Computed values

dissociation of adsorbed CH3OH into adsorbed CH2OH and H on Ru(0001) with 1.3 preadsorbed ethylbenzene molecules per nm², 1.59 nm² cell, PhEt: ethylbenzene
functional: r2SCAN+rVV10//rev-vdW-DF2
remark: the same calculation in rev-vdW-DF2 missed its lab check on clean surfaces' barriers; the clean surface's cell may differ in width
difference in gas-referenced transition-state energy between the covered and clean surfaces (covered − clean): 0.26 eV

dissociation of adsorbed NH3 into adsorbed NH2 and H on Mo(110) with 1.1 preadsorbed ethylbenzene molecules per nm², 1.75 nm² cell, PhEt: ethylbenzene
functional: optB88-vdW//rev-vdW-DF2
remark: the same calculation in rev-vdW-DF2 missed its lab check on clean surfaces' barriers; the clean surface's cell may differ in width
difference in gas-referenced transition-state energy between the covered and clean surfaces (covered − clean): 0.10 eV